Calculated properties

In-Ga-Zn oxide (amorphous, 1:3:2 metal atomic ratio), metal with a share of the trapped electrons at an O vacancy holding one H (charge -1; with two electrons trapped on metals) by r2SCAN ΔSCF (remark: not checked against measurements; a learned potential made the glass; without the cell's charged background, about 0.2 eV higher per unit of positive charge; some sites may ionize in a larger cell; some sites aren't minima in HSE06; some sites include a lasting rearrangement of the glass; most sites are probably less stable than at charge +1) => Ga 2p binding energy minus its mean value in the defect-free film (averaged over 14 Ga sites) -0.57 eV, lower end of the range of Ga 2p binding-energy shifts ΔE_b at 14 Ga sites (zero at the Ga mean of the film without defects) -1.29 eV, highest Ga 2p core-level shift among 14 Ga sites, relative to the mean Ga 2p binding energy of the defect-free film 0.08 eV